First-principles data

C9H4CoN2O4 (#14) | r²SCAN+rVV10 | electric field gradient Vzz at Co: -10.0 ×10²¹ V/m² | η of the EFG at Co: 0.69 | magnitude of CQ(Co): 102 MHz | Co NQR frequency ν_NQR (highest line): 20.7 MHz
Rh2CuAl3 (Cmmm) | DFT (r2SCAN) | electric field gradient Vzz at Rh: -2.01 ×10²¹ V/m² | η of the EFG at Rh: 0.76 | electric field gradient Vzz at Cu: 1.35 ×10²¹ V/m² | η of the EFG at Cu: 0.12 | magnitude of CQ(Cu): 7.19 MHz | Cu NQR frequency ν_NQR (highest line): 3.60 MHz
ZrWMoO8 (zirconium tungstomolybdate) (#156) | r²SCAN+rVV10 | electric field gradient Vzz at Zr: 2.69 ×10²¹ V/m² | η of the EFG at Zr: 0.00 | magnitude of CQ(Zr): 11.4 MHz | Zr NQR frequency ν_NQR (highest line): 3.43 MHz | electric field gradient Vzz at W: 6.38 ×10²¹ V/m² | η of the EFG at W: 0.00
Re2O5(SO4)2 (Pbcm) | r²SCAN+rVV10 | electric field gradient Vzz at Re: 18.0 ×10²¹ V/m² | η of the EFG at Re: 0.59 | magnitude of CQ(Re): 843 MHz | Re NQR frequency ν_NQR (highest line): 239 MHz